AlNa2BS4 (space group No. 5) was studied in r2SCAN+rVV10, where its static k value equals 8.9. LiZnI5 (space group P1) was studied in r2SCAN, where its static k value equals 8.4. Within r2SCAN+rVV10, Ba2YPO6 (space group Fm-3m) is found to have a static k value of 18.3. Within r2SCAN, ScLiSe2 (space group No. 156) is found to have a static k value of 14.0. Within r2SCAN+rVV10, InCuGeS4 (space group No. 82) is found to have a static k value of 10.0. SrSi2B2O8 (space group No. 62) was studied in r2SCAN+rVV10, where its static k value equals 6.6. Within r2SCAN, TiZr3O8 (space group No. 42) is found to have a static k value of 38.8. Within r2SCAN+rVV10, BiCa2TlTe4 (space group No. 65) is found to have a static k value of 44.1. Within r2SCAN, LaSbSiO6 (space group No. 149) is found to have a static k value of 14.1. Zr3BiF15 (space group No. 160) was studied in r2SCAN, where its static k value equals 14.6. Within r2SCAN, AlBe2LiS4 (space group No. 82) is found to have a static k value of 7.1. Within r2SCAN, hexagonal potassium hexafluorosilicate is found to have a static k value of 5.5.